Computed values

[LAK on r2SCAN geometries] amorphous InGaZnO_x (In/Ga/Zn molar ratio 5/1/6), In atom (neighbours O at 2.03, 2.04, 2.14, 2.26 and 2.33 Å; nearest metal Zn at 2.93 Å; 2.46 Å from the defect) at an O vacancy holding one H (charge 0; as H on metal; the missing O was bonded to 3 In and 1 Zn; nearest metals Zn at 1.9 Å, In at 2.5 Å, Zn at 2.6 Å, In at 2.6 Å and In at 2.8 Å) (remark: a learned potential made the glass; the structure isn't a minimum in HSE06; it may ionize in a larger cell; this form is never the stable one in HSE06): s-orbital spin population in the atom's PAW sphere = 0.007 electrons, p-orbital spin population in the atom's PAW sphere = 0.003 electrons, l = 2 spin population in the atom's PAW augmentation sphere = 0.000 electrons
[DFT-r2SCAN] amorphous InGaZnO_x (In/Ga/Zn molar ratio 1/1/4), O atom (neighbours Ga at 1.85 Å (which has 4 O), Ga at 1.85 Å (3 O), Zn at 1.98 Å (5 O); 3.0 Å from the defect) at an O vacancy (charge +1; the missing O was bonded to 1 Ga and 2 Zn; nearest metals Ga at 1.8 Å, Zn at 2.0 Å, Zn at 2.3 Å, Zn at 3.1 Å and Zn at 3.1 Å) (remark: a learned potential made the glass; this form is never the stable one in HSE06): s-orbital spin population in the atom's PAW sphere = 0.005 electrons, p-orbital spin population in the atom's PAW sphere = 0.044 electrons
[DFT-r2SCAN] amorphous In-Ga-Zn oxide (In:Ga:Zn = 1:3:6), In atom (neighbours O at 2.03, 2.06, 2.09 and 2.14 Å; nearest metal Zn at 3.19 Å; 5.13 Å from the defect) at an O vacancy (charge +1; the missing O was bonded to 4 Zn; nearest metals Zn at 1.9 Å, Zn at 2.0 Å, Zn at 2.3 Å, Zn at 2.5 Å and Zn at 2.6 Å) (remark: a learned potential made the glass; it may ionize in a larger cell; this form is never the stable one in HSE06): s-orbital spin population in the atom's PAW sphere = 0.006 electrons, p-orbital spin population in the atom's PAW sphere = 0.001 electrons, l = 2 spin population in the atom's PAW augmentation sphere = 0.000 electrons
[LAK on r2SCAN geometries] amorphous indium zinc oxide with an atomic In:Zn ratio of 1:3, In atom (neighbours O at 2.11, 2.11, 2.13, 2.13 and 2.18 Å; nearest metal Zn at 3.00 Å; 3.53 Å from the defect) at interstitial H (charge 0; as H on metal; nearest metals Zn at 1.7 Å, Zn at 2.1 Å, Zn at 2.5 Å, Zn at 2.8 Å and Zn at 3.1 Å) (remark: a learned potential made the glass; the structure isn't a minimum in HSE06; this form is never the stable one in HSE06): s-orbital spin population in the atom's PAW sphere = -0.001 electrons, p-orbital spin population in the atom's PAW sphere = -0.002 electrons, l = 2 spin population in the atom's PAW augmentation sphere = 0.001 electrons
[LAK on r2SCAN geometries] amorphous InGaZnO₄, O atom (neighbours Zn at 1.92 Å (which has 4 O), In at 2.09 Å (5 O), In at 2.13 Å (5 O); 2.6 Å from the defect) at an O vacancy (charge +1; the missing O was bonded to 2 In, 1 Ga and 1 Zn; nearest metals In at 1.8 Å, In at 2.1 Å, Ga at 2.1 Å, Zn at 2.7 Å and In at 3.1 Å) (remark: a learned potential made the glass): s-orbital spin population in the atom's PAW sphere = 0.009 electrons, p-orbital spin population in the atom's PAW sphere = 0.051 electrons
[HSE06 on r2SCAN geometries] amorphous gallium zinc oxide with an atomic Ga:Zn ratio of 2:1, Ga atom (neighbours O at 1.81, 1.83, 1.86 and 1.96 Å; nearest metal Zn at 2.74 Å; 4.65 Å from the defect) at an O vacancy (charge +1; the missing O was bonded to 3 Ga; nearest metals Ga at 1.8 Å, Ga at 1.9 Å, Ga at 2.7 Å, Ga at 3.4 Å and Zn at 3.4 Å) (remark: a learned potential made the glass; this form is never the stable one in HSE06): s-orbital spin population in the atom's PAW sphere = 0.005 electrons, p-orbital spin population in the atom's PAW sphere = 0.005 electrons, l = 2 spin population in the atom's PAW augmentation sphere = 0.000 electrons
[LAK on r2SCAN geometries] amorphous In-Ga-Zn oxide (In:Ga:Zn = 2:1:3), O atom (neighbours Zn at 2.03 Å (which has 4 O), Zn at 2.09 Å (4 O), In at 2.20 Å (4 O), In at 2.20 Å (6 O); 4.89 Å from the defect) at an O vacancy holding one H (charge 0; as H on metal; the missing O was bonded to 2 In and 1 Zn; nearest metals Zn at 1.8 Å, In at 2.1 Å, In at 2.3 Å, In at 3.4 Å and Zn at 3.4 Å) (remark: a learned potential made the glass; it may ionize in a larger cell; this form is never the stable one in HSE06): s-orbital spin population in the atom's PAW sphere = 0.006 electrons, p-orbital spin population in the atom's PAW sphere = 0.056 electrons
[DFT-r2SCAN] amorphous indium zinc oxide with an atomic In:Zn ratio of 1:5, In atom (neighbours O at 2.13, 2.15, 2.17, 2.23, 2.32 and 2.36 Å; nearest metal Zn at 3.15 Å; 5.19 Å from the defect) at an O vacancy holding one H (charge 0; as H on metal; the missing O was bonded to 1 In and 2 Zn; nearest metals In at 1.7 Å, Zn at 2.2 Å, Zn at 2.5 Å, Zn at 2.6 Å and Zn at 3.1 Å) (remark: a learned potential made the glass; this form is never the stable one in HSE06): s-orbital spin population in the atom's PAW sphere = -0.001 electrons, p-orbital spin population in the atom's PAW sphere = 0.000 electrons, l = 2 spin population in the atom's PAW augmentation sphere = 0.001 electrons